Simulation summary

Task: estimate the DFT (r2SCAN) result for the (110) surface of HfBiZn [P4/mmm] (4.6 Å film) (remark: doubtful: it includes the strain energy of another functional's geometry).
Answer: surface energy 0.60 J/m²

Q: What does vdW-DF2 give for the (100) surface of rutile VO2 (9.1 Å thick)?
A: The net magnetic moment is 0.33 μB per atom.

Q: What does DFT-PBEsol give for ordered Cd0.25Zn0.75O [Cm] (remark: doubtful: the gap is so narrow that the bands may be inverted)?
A: The hole mass (harmonic mean over directions) is 0.206 m_e.

Task: estimate the BLYP result for Ru5Si3 [Pbam].
Answer: density of states within about 0.4 eV of the Fermi level 0.701 states/eV per atom

Task: estimate the MACE-MPA-0 (machine-learned potential) result for the (001) surface of beta-MnB (6.1 Å thick).
Answer: surface energy 2.98 J/m²

Q: What does DFT (LDA) give for the (001) surface of B20 NiSi [P213] (11.2 Å film)?
A: The density of states within about 0.2 eV of the Fermi level is 0.342 states/eV per atom.

Task: estimate the DFT (r2SCAN) result for neutral antisite sodium on the tungsten sublattice in spinel WNa2O4 (56-atom simulation cell, with respect to the elemental phases) (remark: doubtful: it includes the strain energy of another functional's geometry).
Answer: formation energy 15.98 eV

Q: What does DFT (r2SCAN) give for Mg2SnS3 [P-3m1]?
A: The calculated widest gap near the Fermi level is 1.240 eV and the calculated gap between filled and empty levels is 1.240 eV.

Q: What does DFT-PBE give for neutral copper in an interstitial position in NbTaO5 [Pmm2] (periodic cell with 28 atoms)?
A: The largest shift of a host atom is 0.399 Å.

Task: estimate the DFT-PBEsol result for neutral interstitial fluorine in VF2 [P4_2/mnm] (+0.5% biaxial strain in the (001) plane, 24-atom supercell).
Answer: largest shift of a host atom 1.134 Å

Q: What does WC give for vanadium replacing zirconium in NbZrCN [P4/mmm] (25% V-doped)?
A: The density of states within about 0.4 eV of the Fermi level is 0.421 states/eV per atom.

Q: What does r2SCAN+D3(BJ)-ATM give for a sheet of ZnSn3O4 [I4mm] (2 layers)?
A: The hole mass (harmonic mean over directions) is 0.989 m_e.